ramsdellite titanium dioxide by HSE06 hybrid DFT → calculated least direct gap 4.27 eV, density 3.89 g/cm³, energy above competing phases 62 meV/atom [experimental value: density = 3.87 g/cm³ (TiO2-R (ramsdellite)); TiO2 (anatase, I41/amd): smallest direct gap = 3.5 eV]
TlI (thallium(I) iodide) in R-3, #148 by HSE06 hybrid DFT → calculated band gap 2.75 eV [experimental value: TlI (Cmcm): band gap = 2.79 eV]
barium strontium tin nitride Ba2SrSnN in R-3m, #166 by r2SCAN+rVV10 → volume 31.6 Å³/atom
aluminum chromium fluoride AlCrF6 in R-3, #148 by r2SCAN+U → magnetic moment 0.38 μB/atom
scandium zirconium tantalum boride ScZrTaB6 in Amm2, #38 by r2SCAN meta-GGA → density 7.27 g/cm³, cohesive energy 7.05 eV/atom, states at Fermi level 0.119 per eV per atom
Mg-W-Rh compound MgWRh6 in Fm-3m, #225 by r2SCAN meta-GGA → formation energy -0.27 eV/atom
Ag2AuIS in P2_1, #4, spin-paired calculation by r2SCAN+rVV10 → formation energy -0.12 eV/atom
Ba-Mg-Sn compound BaMgSn in P4/nmm, #129 by r2SCANh → formation energy -0.72 eV/atom
K2O4SiZn in Pc, #7 by r2SCAN meta-GGA → formation energy -2.33 eV/atom
lithium cobalt oxide Li11Co6O18 in P1, #1 by r2SCAN+U → density 4.18 g/cm³, energy above competing phases 49 meV/atom
tin tantalum selenide SnTaSe2 in P6_3/mmc, #194 by HSEsol → calculated band gap 0.00 eV
Sc2O(OH)2Br2·H2O in P-1, #2 by r2SCAN+rVV10 → formation energy -2.07 eV/atom
Pt-Cu-In compound Pt2CuIn in P4/mmm, #123 by r2SCAN meta-GGA → density 15.31 g/cm³, energy above competing phases 9 meV/atom, cohesive energy 4.84 eV/atom, states at Fermi level 0.26 per eV per atom
KFeF4 in Cmc21 by DFT (PBE) → formation energy -2.46 eV/atom
NaReO4 in I41/a by HSE06 hybrid DFT → calculated band gap 5.13 eV
lead mercury fluoride PbHgF4 in I4_1/amd, #141 by r2SCAN meta-GGA → magnetic moment 0.00 μB/atom
GdH6N3 in P6_3/m, #176 by r2SCAN+rVV10 (remark: the magnetic order is undecided) → largest atomic moment 6.93 μB, magnetisation 1.05 T, lead of parallel spins over the best other order 0.0 meV per magnetic atom
RbSbSe2Y2 in P-3m1, #164 by HSE06 hybrid DFT → calculated band gap 0.83 eV
lithium iridium arsenide LiIrAs in Pnma, #62, spin-paired calculation by r2SCAN meta-GGA → volume 15.5 Å³/atom
Y-Mn-Co compound Y3Mn2Co13 in Cmmm, #65 by r2SCAN meta-GGA → formation energy -0.10 eV/atom
LuZnAl in Imma by DFT (PBE) → formation energy -0.40 eV/atom
barium scandium oxide Ba3Sc4O9 in I4/mmm, #139 by r2SCAN meta-GGA → volume 15.3 Å³/atom
B2KO6Rb2Sc in P-3m1, #164 by r2SCAN meta-GGA → density 3.68 g/cm³, cohesive energy 5.61 eV/atom
PRbSe3 in P3_121, #152 by HSEsol → magnetic moment 0.00 μB/atom